Computed values

According to HSE, CoIr3Si2 (space group Pmc21) has a magnetic moment of 0.17 μB per atom.

At the GGA-PBEsol level, B35 FeGe shows a magnetic moment of 0.64 μB per atom. Experiment gives FeGe (B20, P213) a saturation moment per atom of 0.5 μB (bulk, field-saturated helimagnet).

At the HSE12s level, the (001) CoRh surface (space group I41/amd) (12.9 Å film) shows a magnetic moment of 1.69 μB per atom.

According to GGA-PBEsol, the (100) tetragonal CrB surface (space group I41/amd) (4.3 Å film) has a magnetic moment of 0.35 μB per atom.

At the r2SCAN+rVV10 level, the (110) surface of Co3Si (space group Cmcm) (14.2 Å film) shows a magnetic moment of 0.92 μB per atom.

At the r²SCAN level, the (100) Cu4Ni4Pt surface (space group I4/mmm) (3.8 Å film) shows a magnetic moment of 0.45 μB per atom.

At the OFR2 level, Cu4Pd4Mn (space group I4/mmm) shows a magnetic moment of 0.49 μB per atom.

At the r²SCAN level, a (001) slab of Co7Ti2 (about 12 Å thick) (remark: doubtful) shows a magnetic moment of 1.02 μB per atom.

According to HSE, the (11-20) V3PO7 surface (space group R3m) (4.0 Å film) has a magnetic moment of 0.55 μB per atom.

According to SOGGA, the (101) CuCsF3 surface (space group P4/mbm) (11.7 Å film) has a magnetic moment of 0.03 μB per atom.

At the HSEsol level, a (0001) slab of Ga2Mn2Si (about 10 Å thick (on the ordered crystal's own axes), with Al for the outermost Ga) shows a magnetic moment of 1.01 μB per atom.

According to HSE, the (10-10) GaCo3Mg2 surface (space group P63/mmc) (12.6 Å film) has a magnetic moment of 0.92 μB per atom.

According to GGA-PBEsol, MnAuSb (space group F-43m) has a magnetic moment of 1.52 μB per atom.

According to r²SCAN, the (11-20) Ni2CoRu surface (space group R-3m) (5.1 Å film) has a magnetic moment of 1.09 μB per atom.

According to HSE, the (001) surface of CuWO4 (space group P21/c) (10.5 Å film) (remark: not the ground state; doubtful: two programs disagree under PBEsol) has a magnetic moment of 0.17 μB per atom.

According to r²SCAN, the (001) Ni6Pt2Fe surface (space group C2/m) (14.4 Å film) has a magnetic moment of 0.94 μB per atom.

At the r²SCAN level, Pt3CoFe2 (space group Cmmm) shows a magnetic moment of 1.58 μB per atom.

At the r²SCAN level, the (11-20) Ni2Co3Fe surface (space group P3m1) (7.4 Å film) shows a magnetic moment of 1.68 μB per atom.

According to HSE, NbCr2Se6 (space group C2/m) has a magnetic moment of 0.61 μB per atom.

According to HSE, a (100) slab of VGeSb (about 7 Å thick (on the ordered crystal's own axes)) has a magnetic moment of 0.34 μB per atom.

According to HSE06+D3(BJ), V3TaTe8 (space group R-3m) has a magnetic moment of 0.47 μB per atom.

At the PBEsol+SOC level, the (100) Pd2NpSi2 surface (space group I4/mmm) (4.0 Å film) (remark: not the ground state; doubtful: differences from other cells or methods may come from unequal k-meshes, smearings or other settings) shows a magnetic moment of 0.74 μB per atom.

According to AM05, OsPuB4 (space group Cmmm) (remark: not the ground state) has a magnetic moment of 0.74 μB per atom.

At the GGA-PBEsol level, the (110) CoFeSb4 surface (space group P2/m) (5.6 Å film) shows a magnetic moment of 0.00 μB per atom.